DFT results

IrCo₂NiGe₄ in Pm / MACE-MPA-0 (machine-learned potential) (remark: without LO-TO splitting) / maximum zone-center phonon frequency (no LO-TO splitting) 255 1/cm
CuGa₂PS₂ in I4̄m2 / MACE-MPA-0 (machine-learned potential) (remark: without LO-TO splitting) / maximum zone-center phonon frequency (no LO-TO splitting) 335 1/cm
MnNi₅ in C2/m / MACE-MPA-0 (machine-learned potential) (remark: without LO-TO splitting) / maximum zone-center phonon frequency (no LO-TO splitting) 262 1/cm
BaNbSbO₆ in P312 / PET-OMAD-S (machine-learned potential) (remark: without LO-TO splitting) / maximum zone-center phonon frequency (no LO-TO splitting) 678 1/cm
FeCo₃ in P6₃/mmc / PET-OMat-S (machine-learned potential) (remark: without LO-TO splitting) / maximum zone-center phonon frequency (no LO-TO splitting) 276 1/cm
Fe7Pt9 in I4/mmm / SevenNet-0 (machine-learned potential) (remark: not the ground state; without LO-TO splitting) / maximum zone-center phonon frequency (no LO-TO splitting) 187 1/cm
Li₂MoS₄ in Fd3̄m / DFT-PBEsol (remark: without LO-TO splitting) / maximum zone-center phonon frequency (no LO-TO splitting) 459 1/cm
CoCuAl in F4̄3m / EAM (force field) (remark: without LO-TO splitting) / maximum zone-center phonon frequency (no LO-TO splitting) 265 1/cm
MgZr₃As in Pm3̄m / vdW-DF-cx (remark: without LO-TO splitting) / maximum zone-center phonon frequency (no LO-TO splitting) 396 1/cm
Hf₂FeSi in Cmcm / MACE-MPA-0 (machine-learned potential) (remark: without LO-TO splitting) / maximum zone-center phonon frequency (no LO-TO splitting) 257 1/cm
potassium hexafluoropalladate(IV) in Fm3̄m / PET-MAD-S 1.6 (machine-learned potential) (remark: without LO-TO splitting) / maximum zone-center phonon frequency (no LO-TO splitting) 598 1/cm
CdSnSi₂O₇ in C2 / MACE-MPA-0 (machine-learned potential) (remark: without LO-TO splitting) / maximum zone-center phonon frequency (no LO-TO splitting) 1027 1/cm
MgScTa in I4mm / DFT-PBEsol (remark: without LO-TO splitting) / maximum zone-center phonon frequency (no LO-TO splitting) 248 1/cm
Co₄InNi in P6̄m2 / r2SCAN+rVV10 (remark: without LO-TO splitting) / maximum zone-center phonon frequency (no LO-TO splitting) 308 1/cm
Cs₂AuCuTe₂ in C2/m / DFT-PBEsol (remark: without LO-TO splitting) / maximum zone-center phonon frequency (no LO-TO splitting) 271 1/cm
Sc₄FeAl₃ in P4/mmm / PET-OMat-S (machine-learned potential) (remark: without LO-TO splitting) / maximum zone-center phonon frequency (no LO-TO splitting) 323 1/cm
Ta₄W₅ in I4/mmm / EAM (force field) (remark: without LO-TO splitting) / maximum zone-center phonon frequency (no LO-TO splitting) 189 1/cm
CoPdSi₄ in R3̄m / PET-OMat-S (machine-learned potential) (remark: without LO-TO splitting) / maximum zone-center phonon frequency (no LO-TO splitting) 360 1/cm
LaAuCdAs2 in P3m1 / DFT-HSE06 (remark: without LO-TO splitting) / maximum zone-center phonon frequency (no LO-TO splitting) 174 1/cm
Ca₄Au₄AlCd in Pmmm / PET-OMat-S (machine-learned potential) (remark: without LO-TO splitting) / maximum zone-center phonon frequency (no LO-TO splitting) 217 1/cm
Cs₂InBiI₆ in R3̄ / MACE-MPA-0 (machine-learned potential) (remark: without LO-TO splitting) / maximum zone-center phonon frequency (no LO-TO splitting) 107 1/cm
NbPd in P4/nmm / PET-MAD-S 1.6 (machine-learned potential) (remark: without LO-TO splitting) / maximum zone-center phonon frequency (no LO-TO splitting) 229 1/cm
CdH₁₂TeO₉ in R3 / DFT-r2SCAN (remark: without LO-TO splitting) / maximum zone-center phonon frequency (no LO-TO splitting) 3421 1/cm
WTi₅Al₂ in P4̄m2 / PET-OMat-S (machine-learned potential) (remark: without LO-TO splitting) / maximum zone-center phonon frequency (no LO-TO splitting) 305 1/cm